Simulation summary

According to PBEsol on HSE06 geometries, a H interstitial paired with Te at the P position (Hᵢ–Te_P) in zinc-blende gallium monophosphide [No. 216] (charge +1, spin 1/2, about Cs symmetry, nucleus: Ga with 4 P at 2.34 to 2.38 Å and 1 H at 2.56 Å, 3.92 Å from the atom with the most spin, mean of 2 alike) (remark: this charge is never the stable one) has a N↑ − N↓ in the atom's Voronoi cell of 0.031 electrons. According to RPBE, Al on the Si site at the Si-terminated NiSi₂(111)/Si-terminated 3C-SiC(111) coincidence interface (1 solute per 1.13 nm², 9:13 surface unit cell match, twist angle 13.9°, SiC strain 2.9% and 2.9%) (remark: the same calculation in r2SCAN missed its lab check; an idealized interface, with no sites tried inside the SiC; the conductor would break within itself first) has a Rice-Wang strengthening energy per solute atom (positive = strengthening, negative = embrittling), solute remaining on the NiSi₂ surface of -0.09 eV. At the r2SCAN+rVV10 level, the reaction Ge-Se + H2 → Ge-H + H-Se of one molecule with one Ge-Se bond in a-GeSe₂ (a single typical 2.37 Å bond between the attacked Ge (bound to 4 Se) and the leaving Se (bound to 2 Ge, bond angle 98°)) (remark: a learned potential made the glass; other bonds change too) shows a zero-point energy correction to the transition-state energy relative to the free gas and the empty glass of 0.09 eV. At the RPBE on r2SCAN geometries level, an In interstitial (Inᵢ) in hexagonal zirconium boride [No. 191] (remark: not checked against measurements; may not be converged with the cell's size; it pushes an atom of B off its site) shows an E_sol(In) vs. bulk In of 11.39 eV. At the detailed balance with unit sticking on optB88-vdW//rev-vdW-DF2 level, Al(Me-amd)(C2H5)2 adsorbed on Al/Cu-terminated θ-CuAl2(101) (Me-amd: N,N'-dimethylacetamidinate) (remark: the same calculation in rev-vdW-DF2 missed its lab check on binding energies) shows a log10 of the desorption rate constant in s⁻¹ at 200 °C of 3.8, a log10 of the desorption rate constant in s⁻¹ at 300 °C of 6.6 and a log10 of the desorption rate constant in s⁻¹ at 400 °C of 8.5. At the PBEsol ΔSCF on r2SCAN+rVV10 geometries level, a Co atom (in C2CoNO3; bonded to N and 2 C, and to O of the surface) of the adsorbed product of the step Co(CO)3(NO) → Co(CO)2(NO)* + CO on α-cristobalite SiO2(101) with 4.9 single silanols per nm² (coverage 0.61 per nm²) (remark: not checked against measurements; the product may have lower forms; less sure for a transition metal in a compound) shows a Co 2p3/2 core-level binding energy shift ΔEB referenced to Co coordinated by N and 3 C in the free Co(CO)₃(NO) molecule of -1.42 eV. At the r2SCAN+rVV10 level, a shorted capacitor of tetragonal (P4mm) BaTiO3 (001) on SrO-ended SrRuO3(001) and under SrO-ended SrMoO3(001) (17 cation planes thick, ending in TiO2, cubic perovskite SrRuO3 and cubic perovskite SrMoO3 strained to fit the film, abrupt single-domain model, polarized away from the top interface, reached by spontaneous reversal from the opposite polarity) (remark: not checked against measurements; sensitive to the k-mesh; sensitive to spin; a band edge is near the Fermi level in r2SCAN+rVV10, so carriers may spill into the film) shows a D at the film center of 31.6 μC/cm2. According to r2SCAN molecular dynamics, the recoil ejection of HCl from the surface of hydroxylated monoclinic HfO2(-111), with 2.3 terminal OH and 2.3 bridging OH per nm², then modified (added HCl: 6.1 per nm²) (kick along the outward normal to the group HCl as a whole, which has no covalent bonds to the surface and whose Cl is outermost, 1.31 nm² cell at 0 K, one trajectory after a recoil of 0.3374 eV) has a maximum slab-atom displacement d_max as the HCl clears the surface of 0.32 Å. At the HSE06 on r2SCAN geometries level, hexagonal InN (P63mc) with Te substituting for 6.25% of the N atoms (2.0×10²¹ cm⁻³) (periodically repeated neutral dopants, lattice constants fixed at the undoped r2SCAN values, no SOC) (remark: not checked against measurements) shows an EF − EC (rigid-band approximation, undoped host at the same electron concentration) of 2.099 eV and a density of states at the Fermi energy for a rigid-band model of the pristine host with equal electron density of 2.7e+21 per eV per cm³. At the hybrid DFT (HSE06) level, Mn at the Ge position (MnGe) in rutile germanium(IV) oxide [No. 136] (charge 0, spin 3/2, about D2h symmetry, nucleus: Mn with 6 O at 1.88 to 1.91 Å, part of the defect and with the most spin) (remark: transition-metal guests' couplings missed their lab check; the orbital term is left out, and may be large) shows an A_iso(⁵⁵Mn) of -124 MHz and a ⁵⁵Mn anisotropic hyperfine coupling b (A∥ = a + 2b) of 5.38 MHz. At the RPBE//rev-vdW-DF2 level, an overlayer of OH on Al-terminated NiAl(100) (in-plane cell area 1.0 nm²) (remark: not checked against measurements) shows an average formation energy per adsorbate at a coverage of 14.1 nm⁻², relative to gas-phase H₂O and H₂ of -1.13 eV. At the r2SCAN with semicore states level, an O atom (bonded to 4 In at 2.11 to 2.49 Å) (the lower in coupling of 2 such) in amorphous oxide of In and Zn in the atomic ratio 5:1 (undefected host, quenched structure no. 5) (remark: such values missed their lab check; a learned potential made the glass; the sign means little, as η is near 1) shows a ¹⁷O NMR quadrupolar coupling parameter C_Q of -2.67 MHz. According to transition-state theory on RPBE//r2SCAN+rVV10, the etch step (*N)(*O)2Si(NH2) + HF(g) + NH3(g) → (*O)2SiF(NH2) + *NH + NH3(g) (HF breaking the Si-N back bond, with NH3 as the proton's relay) on Si₂N₂O (amorphous, surface groups per nm²: 1.7 NH₂, 3.4 OH, 3.4 NH) (site: Si, initial bonds: O 1.63 Å, O 1.64 Å, N 1.71 Å, N 1.72 Å, bond broken: 1.72 Å, cell area: 1.18 nm²) (remark: r2SCAN+rVV10 missed its lab check on barriers; a higher saddle may lie on the way; a proton is already shared or passed in the adsorbed state; its edge-sharing tetrahedra may be unusually reactive; one patch of a glass that a learned potential made; one site of one small amorphous model; other bonds change too; the surface is metastable, as it has a lower form) has a log₁₀ of the surface reaction rate constant k (s⁻¹) from the adsorbed state at 25 °C of -9.5, a log₁₀ of the surface reaction rate constant k (s⁻¹) from the adsorbed state at 250 °C of 0.4 and a log₁₀ of the surface reaction rate constant k (s⁻¹) from the adsorbed state at 600 °C of 5.8. At the ωB97M-V//ωB97X-D3(BJ) level, the protonolysis reaction SiH₂ClCH₃(g) + H₂(g) → SiH₃Cl(g) + CH₄(g) shows a ΔH of reaction at 298 K of -4.9 kJ mol⁻¹, a ΔrG(100 °C, 1 bar) of -8.2 kJ mol⁻¹, a ΔrG(200 °C, 1 bar) of -8.5 kJ mol⁻¹, a ΔrG(300 °C, 1 bar) of -8.4 kJ mol⁻¹ and a ΔrG(400 °C, 1 bar) of -7.9 kJ mol⁻¹. At the DFT (r2SCAN) level, an O atom (bonded to 3 Ga; 2.85 Å from the defect) at an O vacancy (charge +2; the missing O was bonded to 3 Ga; nearest metals Ga at 2.0 Å, Ga at 2.2 Å, Ga at 2.6 Å, Ga at 3.1 Å and Ga at 3.4 Å) in amorphous Ga₂O₃ (remark: not checked against measurements; a learned potential made the glass; without the cell's charged background, about 0.2 eV higher per unit of positive charge; with the core hole its sign may differ) shows an O 1s binding energy shift in the initial-state approximation, relative to the O mean in the pristine film of 0.55 eV and a ΔEB(O 1s, initial state) with respect to the same site in the defect-free cell of 0.19 eV. At the RPBE//rev-vdW-DF2 level, CH4 adsorbed on Al-terminated γ-TiAl(110) precovered with 10.2 CH3 per nm² (in-plane cell area 1.37 nm²) (remark: the same calculation in rev-vdW-DF2 missed its lab check on clean surfaces; the surface itself rearranges; the layer rearranges into a lower form than its reference; may include a further rebuilding of the surface) shows an E_ads (negative if bound) of 0.05 eV and a ΔE_ads relative to the clean surface (positive = weaker adsorption) of 0.01 eV. At the PBEsol on r2SCAN geometries level, a primary knock-on selenium atom in tungsten(IV) selenide (2H stacking, 3 W nearest neighbours, 0 K, 168-atom cell with r2SCAN+rVV10 lattice parameters, initial velocity roughly 3° from [112̄0], at 47° to a bond, line of flight passing 0.2 Å from the Se atom 3.3 Å ahead, individual trajectory for a 29.7 eV recoil) (remark: not checked against measurements) shows a maximum potential energy along the trajectory relative to the perfect crystal of 21.77 eV. According to DFT (r2SCAN), an added oxygen atom in amorphous ZrB₂ (averaged over cells) (remark: not checked against measurements; a cell of the glass isn't fully settled; the settled glass's own saddles weren't calculated, which makes the barrier unsure; a learned potential made the glass) has a zero-point correction to the activation energy of permeation (from triplet O2 gas) of 0.03 eV. According to r2SCAN+rVV10, zinc blende Al₀.₇₅Sc₀.₂₅N co-doped with 8.33% Mg and 8.33% Hf on the cation sites (fully relaxed, single Al₂₈Sc₁₂Hf₄Mg₄N₄₈ SQS) has an effective coordination of Hf atoms of 3.9, a mean Hf bond length of 2.039 Å, an effective coordination of N atoms of 3.8 and a mean N bond length of 1.963 Å. According to LAK on r2SCAN geometries, an O atom (bonded to 2 Ga and 1 Zn; 3.69 Å from the defect) at an O vacancy (charge +2; the missing O was bonded to 2 Ga and 1 Zn; nearest metals Ga at 2.0 Å, Zn at 2.1 Å, Zn at 2.7 Å, Ga at 3.2 Å and Ga at 3.2 Å) in non-crystalline In–Ga–Zn oxide with [In]:[Ga]:[Zn] = 2:3:1 (remark: such values missed their lab check; a learned potential made the glass; includes a lasting rearrangement of the glass) has a ¹⁷O NMR quadrupolar coupling parameter C_Q of 3.55 MHz. At the rev-vdW-DF2 level, Br in place of one Ti atom 3.1 Å below the Si/Ti-terminated TiSi(210) surface (axes b < c < a, Br relaxes off the site) shows a vertical offset of Br above the highest atoms of the clean substrate of -2.29 Å, an off-center displacement of Br of 1.01 Å, a r(Br–nearest Ti) of 2.47 Å, a r(Br–nearest Si) of 2.55 Å, an atoms-in-molecules (AIM) charge of bromine of -0.69 e and a maximum host-atom displacement of 0.97 Å. According to r2SCAN+rVV10, the reaction Si-CH3 + H2S → Si-SH + CH4 of one molecule with one Si-CH3 bond in amorphous Si₄₀C₄₄H₆₀ (SiC:H, [H] = 42 at.%) (at one 1.89 Å bond picked for a low product, with the attacked Si bonded to 4 C, and the leaving C to 3 H and 1 Si at angles of 104°, 109° and 122° to the bond, before the molecule comes) (remark: the glass is a bond-switching model) has a q_Bader(attacked Si) of 2.79 e and a Bader charge of the leaving carbon of -0.72 e. At the r2SCAN with half a core hole level, an O atom (neighbours Ga at 1.92 Å (which has 4 O), In at 2.03 Å (4 O), In at 2.11 Å (5 O), Zn at 2.38 Å (5 O)) in amorphous In-Ga-Zn oxide (In:Ga:Zn = 4:2:3) (defect-free, quenched sample 6, 1 eV broadening, energy scale calibrated to ZnO's measured peak) (remark: such values missed their lab check; a learned potential made the glass) shows a leading-edge position of the O K-edge XAS at σ_abs = 0.25 Mb of 531.66 eV, an O K-edge absorption centroid position in the 528–548 eV window of 538.71 eV and an O K-edge XAS peak position (only peak) of 538.1 eV. At the HSE06 ΔSCF level, a Zr atom (bonded to 6 O at 2.07 to 2.59 Å; 2.0 Å from the defect's centre; 6.1 Å into the orthorhombic Hf0.5Zr0.5O2 from the interface) at an O vacancy (charge -2; 4.5 Å into the orthorhombic Hf0.5Zr0.5O2 from the interface) in a stack of orthorhombic-phase (100) Hf₀.₅Zr₀.₅O₂ on top of a-SiO₂ (remark: atoms' shifts narrowly missed their lab check; one small model of the interface; the alloy is an ordered stand-in) shows a Zr 3d core-level shift relative to the same atom in the defect-free structure of -2.62 eV. According to r2SCAN on HSE06 geometries, Ta at the Hf position paired with N at the O position (TaHf–NO) in hafnium zirconate [No. 7] (polar orthorhombic phase, Hf and Zr in alternate (001) planes, charge -1, spin 1/2, on the O site with 2 Hf and 2 Zr at a mean 2.19 Å, about C1 symmetry, nucleus: Zr with 7 O at 2.04 to 2.25 Å, 3.46 Å from the atom with the most spin) (remark: hardly checked against measurements for such a metal; the isotropic part is numerically unsure by about 3 MHz; the isotropic part lacks core polarization; in a test radical the isotropic part was over 25% off the all-electron value) has an isotropic ⁹¹Zr HFCC of -9.88 MHz. According to optB88-vdW//rev-vdW-DF2, Ir(CO)* → Ir* + CO* (IrSi(011), b < a < c, Si-terminated, precovered with 15.3 Si nm⁻²) (in-plane cell area 1.57 nm²) (remark: this method puts whole depositions too far uphill; the surface itself rearranges; the layer rearranges into a lower form than its reference; an adsorbed state may be short-lived; the layer is metastable) has a reaction energy relative to isolated adsorbed species, without coadsorbate interactions of 0.27 eV. According to transition-state theory on HSE06-D3(BJ)//r2SCAN+rVV10, the etch step (*Ge)2(*SiH)Ge(OH) + H2O(g) + H2O(g) → (*Ge)(*SiH)Ge(OH)2 + *GeH + H2O(g) (H2O breaking the Ge-Ge back bond, with a second H2O as the proton's relay) on H/Si₀.₅Ge₀.₅(100)-(2×1) at a coverage of one H on each dimer atom (simulation cell of 1.22 nm²) (remark: r2SCAN+rVV10 missed its lab check on barriers; one random arrangement of the alloy) has a log₁₀ of the surface reaction rate constant k (s⁻¹) from the adsorbed state at 25 °C of -20.3, a log₁₀ of the surface reaction rate constant k (s⁻¹) from the adsorbed state at 250 °C of -6.9 and a log₁₀ of the surface reaction rate constant k (s⁻¹) from the adsorbed state at 600 °C of 0.2. According to DFT (r2SCAN), B_i in amorphous Ta₄₀W₃₅Si₂₅ (largest interstitial voids as initial sites, relaxed, arithmetic mean over sites) (remark: a learned potential made the glass) has a QB(B), relaxed site of -1.48 e, an atoms-in-molecules (AIM) volume of B at its stable site of 11.2 Å^3, a magnetic moment of B at rest (not at a saddle point) of 0 μB and a nearest-neighbor distance of B in the relaxed structure of 2.13 Å. According to HISS, an O vacancy with added S near the interface of amorphous HfO2 on amorphous In2O3 (2.4 Å into the amorphous In2O3 from interface 1) (remark: one site in one model; a metastable level in HSE06; the passivant doesn't stay bonded at the defect; includes a wider rearrangement of the stack; the same calculation in HSE06 missed its lab check) has a (+5/+4) charge transition level above the VBM of amorphous In₂O₃ of 1.78 eV. At the ωB97M-V/C-PCM//B3LYP-D4 level, the aqueous cleavage of the Si-O bond of Si(OH)2-O in the ring Si(OH)2O(SiH2O)3 (a cluster model of SiO2) by OH⁻ with N(CH3)4⁺ (3 further explicit waters, etchant at 1 mol/L, its parts already together, associative path) (remark: this method missed its lab check; the change with temperature is unreliable) shows a per-bond log10 TST rate (rate in s⁻¹) for 1 M preassociated etchant at T = 80 °C of 5.6. At the rev-vdW-DF2 level, SiHI₃ on Si-precovered (15.3 nm⁻²) Ni-terminated δ-Ni₂Si(100), b<a<c (in-plane cell area 1.05 nm²) shows a longest I-Si bond length in the adsorbate of 2.47 Å and a d(Si–H) in the adsorbate of 1.49 Å. According to optB88-vdW on rev-vdW-DF2 geometries, an ordered monolayer of the carboxylic acid C11H5F17O2 (R-COOH → RCOO* + ½ H2, R = 1H,1H,2H,2H-perfluorodecyl) on (111) face of bare silver (packing density 2.32 molecules/nm², 1 per supercell) (remark: this kind of calculation missed its lab check; such changes were mostly too negative; noisy by about 0.05 eV) has a work function change upon coating of 0.61 eV.